Calculated properties

When orthorhombic NbOS in Cmmm, orthorhombic is calculated with PW91, the density of states within about 0.2 eV of the Fermi energy is 0.539 states/eV per atom.